First-principles data

[rev-vdW-DF2] substitutional Sb at a site 5.2 Å below the Rh(110) surface (remark: this method missed its lab check on pure metals): formation energy of substitutional Sb at the Rh site relative to SbH3(g) − 3/2 H2(g) and Rh(s) = -1.76 eV
[r2SCAN+rVV10] unsupported (110) nanosheet comprising 6 cationic layers of t-Hf0.5Zr0.5O2 (P42/nmc), 3.6 x 3.6 x 5.2 Å reference cell for hkl, interleaved Hf and Zr planes, top and bottom surfaces each with 2 H2O adsorbed per 26 Å² cell (remark: not checked against measurements; it may have no barrier to the lower form; only metastable): layer-averaged cation Bader charge (cation layer 1 from the surface, mean of top and bottom) = 2.71 e, layer-averaged cation Bader charge (cation layer 2 from the surface, mean of top and bottom) = 2.67 e, layer-averaged cation Bader charge (cation layer 3 from the surface, mean of top and bottom) = 2.68 e
[CCSD(T)//ωB97X-D3(BJ)] polar dissociation of an isolated CuHCl molecule to CuCl⁺ and H⁻ by electron impact (remark: not checked against measurements): thermodynamic threshold energy at 0 K = 10.80 eV
[detailed balance with unit sticking on RPBE//rev-vdW-DF2] adsorbed HI on Mo(321) (remark: the same calculation in rev-vdW-DF2 missed its lab check on binding energies): log10 of the rate constant for desorption in s⁻¹ at 200 °C = 11.0, log10 of the rate constant for desorption in s⁻¹ at 300 °C = 11.7, log10 of the rate constant for desorption in s⁻¹ at 400 °C = 12.1
[ωB97M-V/SMD//B3LYP-D4 with no outer waters] [TiF5(OH)]2− in water, octahedral, S = 0: Ti partial atomic charge (IAO) = 1.63 e, mean IAO ligand charge ⟨q(F)⟩ = -0.62 e, q_IAO(OH ligand) = -0.52 e, highest IAO charge on any H atom = 0.384 e
[r2SCAN+rVV10] hydroxylated α-Al2O3(0001) surface with 15.3 bridging OH groups per nm², band of the bend of OH bonded to two Al (the 2nd highest in wavenumber of 3 such; one mode per cell) at the reacting site before the step O-H* + Hf(MeCp)2Me(OMe) → O-Hf(MeCp)2(OMe)* + CH4, cell area 1.4 nm² (remark: not checked against measurements; less sure, as it couples to atoms that were held): infrared intensity I⊥ (per cell, field perpendicular to the surface plane) = 0.1 km/mol
[PBEsol + transition-state theory with r2SCAN vibrations] Pd2Si (space group P-62m), 0.2 at.% excess Pd (remark: the same calculation in r2SCAN missed its lab check on diffusion in compounds; a lower path may exist; may not be converged with the cell's size; the crystal distorts easily, so it may depend on the cell): Arrhenius activation energy of the basal-plane mass-transport diffusion coefficient of complete formula units (not a tracer coefficient) at 300 °C = 2.42 eV
[optB88-vdW//rev-vdW-DF2] SiH3SiH2SiH2 adsorbed on Si-terminated ZrSi2(021) (axes c < a < b) (remark: the same calculation in rev-vdW-DF2 missed its lab check): reaction energy of formation from gaseous SiH4 and gaseous H2 = -1.43 eV
[LAK on r2SCAN geometries] amorphous InGaZnO4, O atom (bonded to 1 In and 2 Ga; 3.37 Å from the defect) at interstitial H (charge +1; as a hydroxyl; nearest metals Ga at 2.3 Å, Zn at 2.5 Å, Zn at 2.5 Å, In at 2.6 Å and Zn at 2.7 Å) (remark: such values missed their lab check; a learned potential made the glass): ¹⁷O NMR quadrupolar coupling parameter C_Q = 5.00 MHz
[DFT-r2SCAN] hexagonal SiC (space group No. 186), γ-line for a rigid shift of 1/3[2-1-10] on the (0001) plane, 4H polytype, shuffle-set slip, εxx = εyy = −2% (x, y in the slip plane, tension positive) (remark: not checked against measurements): unstable SFE with both in-plane and out-of-plane relaxation = 3941 mJ/m², fraction of the full slip at which the generalized stacking fault energy peaks, also relaxed laterally = 0.5
[DFT-r2SCAN] amorphous In-Ga-Zn oxide (In:Ga:Zn = 1:2:1), O atom (bonded to 2 Ga and 1 Zn; 3.96 Å from the defect) at an O vacancy (charge 0; the missing O was bonded to 1 In and 2 Ga; nearest metals In at 1.6 Å, Ga at 1.7 Å, Ga at 2.1 Å, Ga at 3.5 Å and Ga at 3.7 Å) (remark: such values missed their lab check; a learned potential made the glass): ¹⁷O NMR quadrupolar coupling parameter C_Q = 3.15 MHz, quadrupolar asymmetry parameter ηQ = 0.28
[RPBE//rev-vdW-DF2] the reaction Ti(N(CH3)2)4(g) + Al(CH3)3(g) + 7/2 H2(g) → TiAl(s) + 4 HN(CH3)2(g) + 3 CH4(g) (remark: this method missed its lab check, putting depositions too far uphill): reaction energy (electronic) = -1.87 eV, free energy change of the reaction at 200 °C, 1 bar of each gas = -2.10 eV, free energy change of the reaction at 300 °C, 1 bar of each gas = -2.27 eV, free energy change of the reaction at 400 °C, 1 bar of each gas = -2.43 eV
[DFT-r2SCAN] Ti5Si3 (space group P63/mcm), Ni migration by the vacancy mechanism, on Ti's site, paired with a vacancy of Ti (remark: a lower electronic state may exist): local magnetic moment on Ni in the most stable configuration = 0.02 μB, relaxation volume in the lowest-energy state = -14.0 Å³, shortest Ni-Si distance in the lowest-energy state = 2.52 Å, shortest Ni-Ti distance in the lowest-energy state = 2.57 Å
[ωB97M-V/C-PCM//B3LYP-D4] Ge–Ge scission by HCl in aqueous media (germanium modeled as the GeH2(GeH3)–GeH3 cluster), direct mechanism with no adduct intermediate, 3 additional explicit waters, preformed etchant complex at 1 mol/L (remark: this method missed its lab check; the change with temperature is unreliable; ωB97M-V's barriers for Ge and SiGe are far above those from measured etch rates): decadic logarithm of the Eyring–Polanyi rate per bond in s⁻¹ at 80 °C with the pre-formed etchant complex at 1 mol dm⁻³ = -10.9
[RPBE//rev-vdW-DF2] reaction TaNBr* → TaN* + Br* on N-terminated ε-TaN(10-11): activation energy (Ea) relative to the adsorbed reactant state = 0.47 eV
[r2SCAN+rVV10] methylated silica glass (SiCOH) with three Si atoms for every two methyl groups (simulation cell Si27C18O45H54), reaction Si-CH3 + HF → Si-F + CH4 of one molecule with one Si-CH3 bond, after the molecule has cleaved one typical 1.83 Å bond between the attacked Si center with 3 O and 1 C ligands and a leaving C connected to 3 H and 1 Si at 108, 111 and 113 degrees to that bond (remark: the glass is a bond-switching model): distance between the attacked Si and the F of the molecule = 1.58 Å
[DFT-r2SCAN] Si DB backed by three C atoms near the interface of SiO2 with the polar faces of 4H-SiC, interface model 3, 0.6 Å into the 4H-SiC from interface 1, the Si face, (0001), of 4H-SiC against SiO2, total charge 0, reaction: Si-H → bare Si + H in a nearby bond (remark: one path at one site in one model; the bonds that change differ from those named; the same calculation in HSE06 missed its lab check): forward activation energy = 4.27 eV, reverse barrier = 0.26 eV, reaction energy = 4.01 eV
[r2SCAN on r2SCAN+rVV10 geometries] bare monoclinic HfO2(-111), C atom (in C5H7O2; bonded to H and 2 C) of reacted acetylacetone (enol) (split into C5H7O2 (on Hf) and H (on O)), coverage 0.76 per nm² (remark: other products may be lower): ground-state q_Bader(C) = 0.11 e, C Bader charge (core-hole state, incl. hole charge) = -1.25 e, ΔN_Bader of the adsorbate (core-hole state minus ground state, overestimates charge transfer) = 0.16
[transition-state theory on optB88-vdW//r2SCAN+rVV10] bare W(110) surface, MoCl5 adsorbed on a full inhibitor layer of diethyl sulfide (bound by Et2S → C2H5S* + C2H5*; 2.7 per nm²), 1.48 nm² slab cell, gas phase at 10 Pa (remark: not checked against measurements; the inhibitors move aside, over an unknown barrier; with estimated vibrations): log10 θeq of the intact molecule at 400 °C, neglecting reactions = 0.0
[ωB97M-V//ωB97X-D3(BJ)] gas-phase dissociation Ru(allyl)I(CO)3 → Ru(allyl)(CO)3 + I (remark: not checked against measurements): bond strength (BDE, 0 K) = 2.40 eV
[ωB97M-V//ωB97X-D3(BJ)] gas-phase dissociation Hf(NH2)(NMe2)2⁻ → Hf(NMe2)2⁻ + NH2 (remark: not checked against measurements): dissociation energy D_0 = 4.47 eV
[RPBE//rev-vdW-DF2] reaction Al(CH3)2(Cp)* → Al(CH3)2* + (Cp)* on Al-terminated Al3Ta(110) (remark: the barrier may be far too high, as the path may not begin at the reactant's lowest pose): activation energy (Ea) relative to the adsorbed reactant state = 0.32 eV, apparent activation energy relative to the gas-phase reactant = 0.15 eV
[transition-state theory on r2SCAN+rVV10] amorphous SiO2 surface with an OH density of 4.1 nm⁻², MoO2Br2 adsorbed on a full inhibitor layer of (dimethylamino)trimethylsilane (bound by SiMe3(NMe2) + H* → SiC3H9* + C2H7N; 2.8 per nm²), less one molecule per cell,, 1.45 nm² slab cell, gas phase at 10 Pa (remark: not checked against measurements; one patch of a glass that a learned potential made; the slab has a lower form; with estimated vibrations): log10 θeq of the intact molecule at 400 °C, neglecting reactions = -9.9
[RPBE] S substituting for Si at the (114)[1-10] symmetric tilt grain boundary in C11b MoSi2, one solute atom per 0.81 nm² (remark: not checked against measurements; the fracture surfaces are metastable): Rice-Wang strengthening energy per solute atom (positive = strengthening, negative = embrittling), solute left at its as-cleaved site = -1.40 eV
[HISS] monoclinic ZrO2 (space group No. 14), O-site S, O site surrounded by 3 Zr atoms averaging 2.09 Å away, m_tot(q = +6) = 0 μB, m_tot(q = +5) = 1 μB, q = +5 not in its ground-state configuration (remark: it has rearranged away from the named sites; one charge is never the lowest (negative U); an unsure charge correction; the host also self-traps holes; such values missed their lab check): free-to-bound emission linewidth at 0 K (hole capture in charge state +5) = 0.57 eV
[transition-state theory on optB88-vdW//r2SCAN+rVV10] TiN (100), bare, reaction [C2H3O2]* + Ru(EtCp)(dmpd) → dmpd* + [C2H3O2]Ru(EtCp)* (Ru(EtCp)(dmpd) = (2,4-dimethylpentadienyl)(ethylcyclopentadienyl)ruthenium) at a full inhibitor layer of acetic acid (bound by AcOH → C2H3O2* + ½ H2; 5.6 per nm²), less one molecule per cell,, 1.78 nm² slab cell, gas phase at 10 Pa (remark: not checked against measurements; from a constrained structure, not a true saddle; the final products' energy is unknown; with estimated vibrations): lg(r_net / s⁻¹) per site, competing pathways excluded, T = 150 °C = -39.6, lg(r_net / s⁻¹) per site, competing pathways excluded, T = 250 °C = -31.3, lg(r_net / s⁻¹) per site, competing pathways excluded, T = 350 °C = -26.5
[DFT-HSE06] β-Si3N4, P–vacancy defect pair (P_Si–Vac_N), charge -1, spin 1/2, on the N site with 3 Si at a mean 1.74 Å, about C1 symmetry, nucleus: N with 3 Si at 1.72 to 1.81 Å, 3.3 Å from the atom with the most spin (remark: this charge is never the stable one): ¹⁴N A-tensor eigenvalue of smallest magnitude = 29.9 MHz, nitrogen-14 hyperfine interaction tensor eigenvalue with the middle absolute value = 30.3 MHz, ¹⁴N HFC tensor principal value of greatest magnitude = 34.8 MHz, core-polarization correction to the ¹⁴N Fermi-contact hyperfine coupling = -0.80 MHz
[DFT-HSE06] polar orthorhombic (Pca21) Hf0.5Zr0.5O2 with Sn on 12.5% of the cation sites, cell and ions relaxed to zero stress, single Hf14Zr14Sn4O64 SQS cell (remark: not checked against measurements): calculated electronic band gap (counting any defect levels) = 5.49 eV
[B2GP-PLYP-D3(BJ)//ωB97X-D3(BJ)] dissociative electron attachment to gas-phase CuCl(NH3) yielding Cu(NH3)⁻ + Cl (remark: not checked against measurements): thermodynamic threshold energy at 0 K = 4.68 eV
[r2SCAN ΔSCF] monoclinic Ga2O3, In–vacancy defect pair (In_Ga–Vac_O), charge 0, on the O site with 3 Ga at 1.84 to 1.94 Å and the Ga site with 4 O at 1.84 to 1.87 Å, atom: Ga with 3 O at 1.86 to 1.91 Å and 1 In at 2.56 Å, 1.7 Å from the defect (remark: such values missed their lab check, which had only other elements): Ga 2p XPS chemical shift vs. the equivalent site in the defect-free crystal = -0.35 eV, Ga 2p XPS chemical shift vs. the mean of all gallium sites in the defect-free crystal = -0.31 eV, initial-state Ga 2p binding-energy shift with respect to the corresponding site in the pristine crystal = 0.18 eV, ΔEB(Ga 2p) due to final-state effects (vs. the same site in the pristine host) = -0.53 eV
[DFT-r2SCAN] amorphous In-Ga mixed oxide with a molar In-to-Ga ratio of 2:1, O atom (bonded to 3 In and 1 Ga at 1.87 to 2.64 Å), defect-free, melt-quenched sample 2 (remark: such values missed their lab check; a learned potential made the glass): ¹⁷O NMR quadrupolar coupling parameter C_Q = 3.25 MHz, quadrupolar asymmetry parameter ηQ = 0.71
[DFT-r2SCAN] amorphous In-Ga-Zn oxide (In:Ga:Zn = 4:2:3), O atom (bonded to 3 In and 1 Ga; 3.76 Å from the defect) at an O vacancy holding one H (charge +1; as H on metal; the missing O was bonded to 2 In and 2 Zn; nearest metals Zn at 1.8 Å, Zn at 1.9 Å, In at 2.0 Å, In at 2.6 Å and In at 3.7 Å) (remark: not checked against measurements; a learned potential made the glass; without the cell's charged background, about 0.2 eV higher per unit of positive charge; with the core hole its sign may differ): ΔEB(O 1s, initial state) with respect to the pristine-film O average = 0.22 eV, ΔEB(O 1s, initial state) with respect to the same site in the defect-free cell = 0.03 eV